PET-OMat-S (machine-learned potential) gives a neutral P_{Ga} center (site 2 of 6) in Ga3PAs2 (P3m1, #156) (36-atom cell, from the pure elements) a ΔE_f of 2.45 eV.

HSE06 gives a neutral V_{Zr} center in Y5Zr3N8 (R-3m, #166) (32-atom cell, from the pure elements) (remark: doubtful: it includes the strain energy of another functional's geometry) a ΔE_f of 5.38 eV.

r2SCAN+rVV10 predicts that a neutral Mn vacancy in Mn2PdAu3 (Cmmm) (36-atom cell, from the pure elements) (remark: doubtful: it includes the strain energy of another functional's geometry) has a ΔE_f of 1.48 eV.

PBEsol predicts that a neutral Li_{i} center in In2Ga6N7Sb (Pm, #6) (32-atom cell, from the pure elements) has a ΔE_f of -0.47 eV.

PET-MAD-S 1.6 (machine-learned potential) gives a neutral V_{Zn} center (site 2 of 3) in BaPtZn4 (Pmma, #51) (24-atom cell, from the pure elements) a ΔE_f of 0.43 eV.

LDA gives a neutral Se_{Nb} center in LiAg2NbSe4 (P-42m, #111) (32-atom cell, from the pure elements) (remark: doubtful: it includes the strain energy of another functional's geometry) a ΔE_f of 5.15 eV.

r²SCAN predicts that a neutral Sc_{Y} center (site 2 of 2) in Y3Sc2InN6 (P2/m, #10) (24-atom cell, from the pure elements) has a ΔE_f of -0.43 eV.

PBEsol predicts that a neutral V_{Cd} center (site 1 of 3) in PbCd3Se2Te2 (Pm, #6) (32-atom cell, from the pure elements) has a ΔE_f of 1.75 eV.

PET-OMat-S+D3(BJ) (machine-learned potential) predicts that a neutral V_{K} center (next to 3 As, 3 K and 3 Rb) in ordered Rb0.5K2.5As (P3m1, #156) (24-atom cell, from the pure elements) has a ΔE_f of 1.06 eV.

PBEsol predicts that a neutral F interstitial in In3GaAs4 (R3m) (48-atom cell, from the pure elements) has a ΔE_f of -2.27 eV.

HSE06 gives a neutral As-on-Sc antisite in CaScAsO (Pmma) (32-atom cell, from the pure elements) (remark: doubtful: it includes the strain energy of another functional's geometry) a ΔE_f of 5.50 eV.

r²SCAN gives a neutral He_{i} center in CrB-type NiB (24-atom cell, B-rich) a ΔE_f of 6.03 eV.